formula & system & theory & remark & result \\
\hline
Mo-site-doped 2H-MoS2 (P63/mmc) with an atomic ratio Fe/(Mo + Fe) of 4.17% (7.7×10²⁰ cm⁻³) & bulk layered crystal, periodic array of neutral dopants, at the undoped r2SCAN+rVV10 lattice, site symmetry mm2, no spin-orbit coupling & TASK on r2SCAN+rVV10 geometries & not checked against measurements; another form is close in energy, and other methods may prefer it & calculated mean energy of the second-lowest minority-spin impurity band in the gap (above the valence band edge) 1.07 eV; calculated bottom of the second-lowest minority-spin impurity band in the gap (above the valence band edge) 0.98 eV; calculated top of the second-lowest minority-spin impurity band in the gap (above the valence band edge) 1.11 eV; filling of the second-lowest minority-spin impurity band in the gap 0.0 %; share on Fe of the second-lowest minority-spin impurity band in the gap 52 %; share on Fe's neighbors of the second-lowest minority-spin impurity band in the gap 9.0 % \\
4H-SiC (P63mc) doped with 7.6×10²⁰ cm⁻³ Zn (1.56% of the Si sublattice) & periodic array of neutral dopants, site beside 4 C (hexagonal), at the undoped r2SCAN lattice, site symmetry 3m, no spin-orbit coupling & HSE06 on r2SCAN geometries & not checked against measurements; another form is close in energy, and other methods may prefer it; the valence band edge is ill-defined & calculated mean energy of the second-lowest minority-spin impurity band in the gap (above the valence band edge) 0.70 eV; calculated bottom of the second-lowest minority-spin impurity band in the gap (above the valence band edge) 0.55 eV; calculated top of the second-lowest minority-spin impurity band in the gap (above the valence band edge) 0.85 eV; filling of the second-lowest minority-spin impurity band in the gap 5 %; share on Zn of the second-lowest minority-spin impurity band in the gap 16 %; share on Zn's neighbors of the second-lowest minority-spin impurity band in the gap 39 % \\
GaN (P63mc) with Ca on 2.78% of the Ga sites (1.2×10²¹ cm⁻³) & periodic array of neutral dopants, at the undoped r2SCAN lattice, no spin-orbit coupling & HSE06 on r2SCAN geometries & not checked against measurements; the valence band edge is ill-defined & calculated mean energy of the second-lowest minority-spin impurity band in the gap (above the valence band edge) 0.50 eV; calculated bottom of the second-lowest minority-spin impurity band in the gap (above the valence band edge) 0.45 eV; calculated top of the second-lowest minority-spin impurity band in the gap (above the valence band edge) 0.51 eV; filling of the second-lowest minority-spin impurity band in the gap 15 %; share on Ca of the second-lowest minority-spin impurity band in the gap 8 %; share on Ca's neighbors of the second-lowest minority-spin impurity band in the gap 49 % \\
3C-SiC (F-43m) with In on 6.25% of the C sites (3.0×10²¹ cm⁻³) & periodic array of neutral dopants, at the undoped r2SCAN lattice, no spin-orbit coupling & DFT (r2SCAN) & not checked against measurements; the valence band edge is ill-defined & calculated mean energy of the second-lowest minority-spin impurity band in the gap (above the valence band edge) 1.54 eV; calculated bottom of the second-lowest minority-spin impurity band in the gap (above the valence band edge) 1.11 eV; calculated top of the second-lowest minority-spin impurity band in the gap (above the valence band edge) 1.97 eV; filling of the second-lowest minority-spin impurity band in the gap 67 %; share on In of the second-lowest minority-spin impurity band in the gap 31 %; share on In's neighbors of the second-lowest minority-spin impurity band in the gap 24 % \\